Computed values

Crystal & Symmetry & Functional & Result \\
\hline
Zn2Au4AgCu & R-3m & r²SCAN & interband contribution to ε2 at 0.5 eV 114; interband contribution to ε2 at 0.75 eV 35; interband contribution to ε2 at 1 eV 11; interband contribution to ε2 at 1.25 eV 4.8; interband contribution to ε2 at 1.5 eV 2.6; interband contribution to ε2 at 2 eV 1.6 \\
Ir2PdSn4 & R-3m & r²SCAN & interband contribution to ε2 at 3 eV 15; interband contribution to ε2 at 5 eV 8.8 \\
Ag5Cu2 & I4/mmm & r²SCAN & interband contribution to ε2 at 0.5 eV 17; interband contribution to ε2 at 0.75 eV 5.9; interband contribution to ε2 at 1 eV 2.0; interband contribution to ε2 at 1.25 eV 0.93; interband contribution to ε2 at 1.5 eV 0.51; interband contribution to ε2 at 2 eV 1.0 \\
IrMg8Ge2 & C2/m & r²SCAN & interband contribution to ε2 at 3 eV 19; interband contribution to ε2 at 5 eV 4.8 \\
Cu12Ga3Ge & P4/mmm & r²SCAN & interband contribution to ε2 at 3 eV 6.8; interband contribution to ε2 at 5 eV 6.8 \\
LuLa2Se3 & P-3m1 & r2SCAN+rVV10 & interband contribution to ε2 at 3 eV 1.7; interband contribution to ε2 at 5 eV 6.9 \\
HfNi2Ge & Cmcm & r²SCAN & interband contribution to ε2 at 0.5 eV 32; interband contribution to ε2 at 0.75 eV 19; interband contribution to ε2 at 1 eV 20; interband contribution to ε2 at 1.25 eV 26; interband contribution to ε2 at 1.5 eV 30; interband contribution to ε2 at 2 eV 22 \\
V4SiC2As & P-6m2 & r²SCAN & interband contribution to ε2 at 3 eV 13; interband contribution to ε2 at 5 eV 13 \\
Zn2IrSr2 & C2/m & r²SCAN & interband contribution to ε2 at 3 eV 9.5; interband contribution to ε2 at 5 eV 3.0 \\
Al7PdLa2 & P-4m2 & r²SCAN & interband contribution to ε2 at 3 eV 15; interband contribution to ε2 at 5 eV 7.5 \\
PtIr7 & Fm-3m & r²SCAN & interband contribution to ε2 at 3 eV 17; interband contribution to ε2 at 5 eV 6.3 \\
Sc3Au2Zn4 & C2/m & r²SCAN & interband contribution to ε2 at 0.5 eV 64; interband contribution to ε2 at 0.75 eV 55; interband contribution to ε2 at 1 eV 34; interband contribution to ε2 at 1.25 eV 21; interband contribution to ε2 at 1.5 eV 17; interband contribution to ε2 at 2 eV 13 \\
In2Pt2La & I4/mmm & r²SCAN & interband contribution to ε2 at 3 eV 14; interband contribution to ε2 at 5 eV 7.2 \\
ScCuAu4Al2 & R-3m & r²SCAN & interband contribution to ε2 at 0.5 eV 108; interband contribution to ε2 at 0.75 eV 73; interband contribution to ε2 at 1 eV 48; interband contribution to ε2 at 1.25 eV 24; interband contribution to ε2 at 1.5 eV 16; interband contribution to ε2 at 2 eV 11 \\
CuPd4La2Si3 & P-4m2 & r²SCAN & interband contribution to ε2 at 3 eV 8.0; interband contribution to ε2 at 5 eV 7.3 \\
quaternary Heusler RuCoVSi & - & r²SCAN & interband contribution to ε2 at 3 eV 34; interband contribution to ε2 at 5 eV 12 \\